r²SCAN, for the best-conducting or the mean polarisation run on AlCu (space group #221) finished: lowest plasmon resonance energy (max-conductivity or avg. polarization) = 16.52 eV
r²SCAN, of the electrons alone, at long wavelengths run on KSmHf2O6 (space group Pmn21) finished: refractive index (RI) = 2.054, birefringence = 0.023
r²SCAN run on Sc2Mg3Ge3O12 (space group #230) finished: mass density = 4.26 g/cm3, atomisation energy per atom = 5.59 eV atom⁻¹
r²SCAN run on Ba3CaTi4O12 (space group P4mm) finished: enthalpy of formation = -3.4 eV atom⁻¹
r²SCAN run on AlLi2O2F (space group #164) finished: enthalpy of formation = -3.0 eV atom⁻¹
r²SCAN run on Os3Sr2B5 (space group #5) finished: enthalpy of formation = -0.4 eV atom⁻¹
r²SCAN run on Li3NiNCl (space group P-6m2) finished: magnetic moment = 0.0 Bohr magnetons per atom
rev-vdW-DF2 run on In2MgSe4 (space group #166) finished: enthalpy of formation = -0.7 eV atom⁻¹